Simulation summary

compound  symmetry  case  method  remark  top optical phonon [cm⁻¹]
KNbO6Y2  C2/m  with the lattice vectors of KLa2NbO6  MACE-MPA-0 (machine-learned potential)  without LO-TO splitting  733
C4Nb3Ti  Pm-3m  with the lattice vectors of Nb3CrC4  SevenNet-0 (machine-learned potential)  without LO-TO splitting  524
CsCdP  P63/mmc  -  LDA  without LO-TO splitting  283
HgSe2Te3Zn4  R3m  uniaxial strain ε = -2.4% along [11-20]  r2SCAN  without LO-TO splitting  219